First-principles data

According to r2SCAN with hybrid band edges, an a-Y0.7P0.3O1.8/single-layer WSe2 gate stack (remark: a learned potential made the glass; this method failed its lab check) has an electron barrier of 3.003 eV and a hole barrier of 2.295 eV.